We ran HSE06+D3(BJ) on 3R-tantalum diselenide and found that its density of states within about 0.4 eV of the Fermi level is 0.528 states/eV per atom. When a neutral Ni vacancy (site 1 of 3) in Pt6PdNi8 (C2/m) (30-atom cell) is calculated with HSE06 (remark: doubtful: the cells may be in different spin or electronic states, so their differences needn't come from the stated change), the density of states within about 0.4 eV of the Fermi level is 0.384 states/eV per atom, the spin polarisation near the Fermi level is -34.50 %, the net spin moment of the cell is 21.56 μB and the largest spin moment on one atom is 1.347 μB. When an Ag substitutional on Pd (Ag_Pd) (next to 3 Ga, 4 Pd, 3 Sc and 1 Zr) in ScZrPd₄Ga₂ (P-6m2, no. 187) (site fraction 1/16) is calculated with HSE06, the density of states within about 0.4 eV of the Fermi level is 0.462 states/eV per atom. We ran PBEsol on Fe substituting for Pt in TaPt (Pmma) (1 in 16) and found that its density of states within about 0.4 eV of the Fermi level is 0.769 states/eV per atom. We ran OFR2 on a Fe substitutional on Ru (Fe_Ru) in Ba₃CaRu₂O₉ (P-3m1, no. 164) (x_Fe = 25%) (remark: doubtful: a missing or small moment may come from starting with too little spin, or none) and found that its density of states within about 0.4 eV of the Fermi level is 0.584 states/eV per atom, its spin polarisation near the Fermi level is -3.81 %, its net spin moment of the cell is 3.103 μB and its largest spin moment on one atom is 2.029 μB. We ran r²SCAN on the neutral Cr vacancy (V_Cr) (8-fold site) in Mo₄Cr₅ (I4/mmm, no. 139) (27 atoms per supercell) and found that its density of states within about 0.4 eV of the Fermi level is 0.714 states/eV per atom. When Mg2Zr4In9Pb (Cm) (middle pair) is calculated with MS0, the density of states within about 0.4 eV of the Fermi level is 0.465 states/eV per atom. When a Sb substitutional on Nb (Sb_Nb) in Heusler NbCo₂Al (Fm-3m, no. 225) (site fraction 1/8) is calculated with TM, the density of states within about 0.4 eV of the Fermi level is 0.300 states/eV per atom, the spin polarisation near the Fermi level is 80.38 %, the net spin moment of the cell is 16 μB and the largest spin moment on one atom is 1.137 μB. We ran r²SCAN on a neutral Cu vacancy (site 3 of 4) in Mg3YCu8 (P1) (36-atom cell) and found that its density of states within about 0.4 eV of the Fermi level is 0.439 states/eV per atom. When Sr₂Au₄AgZn₃ (C222, no. 21) is calculated with LDA, the density of states within about 0.4 eV of the Fermi level is 0.366 states/eV per atom. We ran optB86b-vdW on a Pt substitutional on Ir (Pt_Ir) in Ba₂IrBiN (P4/mmm, no. 123) (site fraction 1/6) and found that its density of states within about 0.4 eV of the Fermi level is 0.385 states/eV per atom. When a neutral Si vacancy (site 2 of 2) in Ta2MoSi2C5 (P3m1) (40-atom cell) is calculated with MGGAC, the density of states within about 0.4 eV of the Fermi level is 0.406 states/eV per atom.